| compound | system | theory | remark | computed band gap (counting any defect levels) [eV] |
|---|---|---|---|---|
| Cr-doped polar orthorhombic Hf$_{0.5}$Zr$_{0.5}$O$_2$ (Pca2₁) with Cr on 6.25% of cation sites and charge-compensating vacancies on 1.56% of O sites | 0 GPa, Hf$_{15}$Zr$_{15}$Cr$_2$O$_{63}$ quasirandom supercell, single configuration | HSE06 on r²SCAN+rVV10 geometries | not checked against measurements | 4.5 |